DFT results

| Compound | Space group | Case | Functional | Remark | Result |
|---|---|---|---|---|---|
| Au3Ag4Pd2In3 | P3m1 | - | r2SCAN+rVV10 | - | N(E) within ~0.4 eV of E$_F$ 0.312 states/eV per atom |
| U2Cr3Si | P63/mmc | - | MS0 | - | N(E) within ~0.4 eV of E$_F$ 1.330 states/eV per atom |
| Ag2NiGeSe4 | Pmn21 | - | optB88-vdW | - | N(E) within ~0.4 eV of E$_F$ 0.637 states/eV per atom |
| Y$_8$C$_2$BiSb$_3$ | Amm2, No. 38 | - | hybrid DFT (HSE06) | - | N(E) within ~0.4 eV of E$_F$ 0.625 states/eV per atom |
| ZrTa2VS8 | P2/m | - | HSE06+D3(BJ) | - | N(E) within ~0.4 eV of E$_F$ 0.176 states/eV per atom; near-E$_F$ spin polarization -3.79 %; maximum site-projected spin moment 1.786 Bohr magnetons |
| Pd$_2$Cu$_7$Sn$_3$ | Imm2, No. 44 | - | HISS | - | N(E) within ~0.4 eV of E$_F$ 0.236 states/eV per atom |
| NbZrV$_2$Se$_8$ | P2/m, No. 10 | at 1 gigapascals | r2SCAN+D3(BJ) | - | N(E) within ~0.4 eV of E$_F$ 0.479 states/eV per atom; near-E$_F$ spin polarization 49.45 %; maximum site-projected spin moment 1.474 Bohr magnetons |
| IrIn$_2$ | Fddd, No. 70 | - | r2SCAN+SOC | - | N(E) within ~0.4 eV of E$_F$ 0.530 states/eV per atom |
| ZrNbGaC | P3m1, No. 156 | P3m1-type order, 33% pairs of dissimilar atoms | SG4 | - | N(E) within ~0.4 eV of E$_F$ 0.358 states/eV per atom |
| TaTe$_2$ | P6$_3$/mmc, No. 194 | - | DFT (r2SCAN) | - | N(E) within ~0.4 eV of E$_F$ 0.583 states/eV per atom |
| Zr2ScFe2Cu | I4mm | +1.2% biaxial strain in the (110) plane | DFT (r2SCAN) | - | N(E) within ~0.4 eV of E$_F$ 0.597 states/eV per atom; strain energy 3.619 meV per atom; average in-plane stress (tensile positive) 3.074 GPa |
| Ir$_5$Ru$_7$ | P3m1, No. 156 | - | mBEEF | - | N(E) within ~0.4 eV of E$_F$ 0.821 states/eV per atom |
| CoFe | P-3m1 | - | DFT-PBEsol | - | N(E) within ~0.4 eV of E$_F$ 0.807 states/eV per atom; near-E$_F$ spin polarization -53.62 %; polycrystalline shear modulus in the Voigt-Reuss-Hill approximation 110.0 GPa; polycrystalline Young's modulus (Hill) 283.9 GPa; elastic constant C$_{11}$ 402.6 GPa; elastic constant C$_{12}$ 159.1 GPa |
| SnAs4Se7 | P-3m1 | on the lattice of SnSb4Se7 | rev-vdW-DF2 | - | N(E) within ~0.4 eV of E$_F$ 0.307 states/eV per atom; elastic constant C$_{11}$ 60.43 GPa; elastic constant C$_{12}$ 11.70 GPa; elastic constant C$_{13}$ 0.90 GPa; elastic constant C$_{33}$ -1.68 GPa; elastic constant C$_{44}$ 9.01 GPa |
| MnNi | P4/mmm, No. 123 | same cell size and shape as MnPd | AM05 | - | N(E) within ~0.4 eV of E$_F$ 0.856 states/eV per atom; maximum site-projected spin moment 3.694 Bohr magnetons |
| Ti$_4$Al$_2$CN | P$\bar{3}$1m, No. 162 | - | DFT-PBEsol | - | N(E) within ~0.4 eV of E$_F$ 0.419 states/eV per atom |
| TaMo$_3$Se$_8$ | P$\bar{6}$m2, No. 187 | under biaxial strain of -0.8% in the (0001) plane | rev-vdW-DF2 | - | N(E) within ~0.4 eV of E$_F$ 0.233 states/eV per atom; strain energy 1.816 meV per atom; average in-plane stress (tensile positive) -1.660 GPa |
| NpB2Si | R-3m | - | DFT-PBEsol | - | N(E) within ~0.4 eV of E$_F$ 1.555 states/eV per atom; near-E$_F$ spin polarization 69.33 %; maximum site-projected spin moment 3.206 Bohr magnetons |
| YLu$_2$Sc$_3$Pd$_6$ | Immm, No. 71 | +1% [001] uniaxial strain | r2SCAN+SOC | - | N(E) within ~0.4 eV of E$_F$ 0.599 states/eV per atom |
| Ag$_8$In$_3$Sb | R3m, No. 160 | - | HSEsol | doubtful: the k-mesh, or the interpolation on it, may be too coarse | N(E) within ~0.4 eV of E$_F$ 0.226 states/eV per atom |
| Sr6LiMgIn4 | C2/m | -1.5% uniaxial strain along [100], other dimensions held | hybrid DFT (HSE06) | - | N(E) within ~0.4 eV of E$_F$ 0.603 states/eV per atom |
| SnSi$_4$C | P3m1, No. 156 | under biaxial strain of -2% in the (0001) plane | r2SCAN+rVV10 | - | N(E) within ~0.4 eV of E$_F$ 0.219 states/eV per atom; average in-plane stress (tensile positive) -3.093 GPa |
| C$_{10}$H$_8$Cl$_2$AgI$_2$N$_2$ | P$\bar{1}$, No. 2 | under biaxial strain of -2.4% in the (001) plane | DFT (LDA) | - | N(E) within ~0.4 eV of E$_F$ 0.111 states/eV per atom |
| YMn2C2 | I4/mmm, tetragonal | no spin | TASK | - | N(E) within ~0.4 eV of E$_F$ 0.830 states/eV per atom |
| InSb$_2$Se$_4$ | C2/m, No. 12 | C2/m-type order, 47% pairs of dissimilar atoms | rev-vdW-DF2 | - | N(E) within ~0.4 eV of E$_F$ 0.320 states/eV per atom; total energy minus that of the C2/m configuration in which 40% of pairs are unlike 4.487 meV per atom |
| Pt$_6$Ga$_8$Si | R$\bar{3}$, No. 148 | - | r2SCAN+rVV10 | - | N(E) within ~0.4 eV of E$_F$ 0.202 states/eV per atom |
| Au$_3$AlSbP | P2$_1$/m, No. 11 | - | TM | - | N(E) within ~0.4 eV of E$_F$ 0.358 states/eV per atom |
| Sr2Mg2ZnAu3In4 | Cm | - | MS-B86bl | - | N(E) within ~0.4 eV of E$_F$ 0.362 states/eV per atom |
| VSn$_2$PtSe$_8$ | P3m1, No. 156 | -1.6% [0001] uniaxial strain | r2SCAN+rVV10 | - | N(E) within ~0.4 eV of E$_F$ 0.290 states/eV per atom; near-E$_F$ spin polarization 67.68 %; maximum site-projected spin moment 1.708 Bohr magnetons |
| Sn$_3$Ge$_2$Si | P3m1, No. 156 | - | DFT (LDA) | - | N(E) within ~0.4 eV of E$_F$ 0.140 states/eV per atom |
| Cd$_6$SnS$_3$Se$_4$ | Cm, No. 8 | under biaxial strain of +1% in the (001) plane | DFT-PBEsol | - | N(E) within ~0.4 eV of E$_F$ 0.085 states/eV per atom; strain energy 1.352 meV per atom; average in-plane stress (tensile positive) 1.139 GPa |
| Mn$_2$Fe$_3$Pt$_3$ | R3m, No. 160 | at 6 gigapascals | DFT (r2SCAN) | - | N(E) within ~0.4 eV of E$_F$ 0.593 states/eV per atom; maximum site-projected spin moment 3.713 Bohr magnetons |